Compound, Symmetry, System, Functional, Remark, Result
"indium gallium oxide (amorphous, 1 In per 5 Ga)", -, "Ga atom (neighbours O at 1.84, 1.84, 1.85 and 1.87 Å; nearest metal Ga at 3.06 Å; 4.77 Å from the defect) at an O vacancy with one H 3.1 Å away (charge 0; as a hydroxyl; the missing O was bonded to 1 In and 2 Ga; the metals nearest to the vacant site are Ga at 1.5 Å, Ga at 1.5 Å, Ga at 3.0 Å, In at 3.0 Å and In at 3.4 Å)", LAK on r2SCAN geometries, a learned potential made the glass; this form is never the stable one in HSE06, local s spin magnetization inside the PAW sphere 0.007 electrons; atomic p spin population (PAW sphere) 0.003 electrons; on-site d spin population (PAW sphere) 0.001 electrons
"bare cubic TaN(100), distorted", -, "surface Ta atom (bonded to 5 N, and to Zn and C of the adsorbate; 0.6 Å below the adsorbate-free surface's top heavy atom; one of 2 alike) beside intact adsorbed ZnEt2, coverage 0.65 per nm²", r2SCAN+rVV10, "the thin slab distorts; the surface is metastable, as it has a lower form", d_min(Ta–N) 2.19 angstrom; longest Ta-N bond distance 2.31 angstrom; Ta–Zn(ads) bond length 2.80 angstrom; Ta–C(ads) bond length 2.81 angstrom
"indium zinc oxide (amorphous, 1 In per 1 Zn)", -, "O atom (bonded to 2 In and 2 Zn; 3.18 Å from the defect) at interstitial H (charge -1; as H on metal; nearest metals In at 1.9 Å, In at 2.0 Å, In at 2.6 Å, In at 3.2 Å and In at 3.5 Å)", LAK on r2SCAN geometries, "such values missed their lab check; a learned potential made the glass; usually not the lowest form at this charge; the sign means little, as η is near 1", C_Q (e²qQ/h) of ¹⁷O 3.14 MHz
dipalladium silicide, "P-62m, No. 189", Cd hopping between interstitial positions, RPBE on r2SCAN geometries, "not checked against measurements; the whole cell distorts, so it may depend on the cell's size; a lower path may be missing", "migration barrier within the (001) plane 3.50 eV; E_m (3D), upper bound 3.69 eV; highest saddle-point energy along the Cd diffusion path relative to bulk Cd 4.16 eV"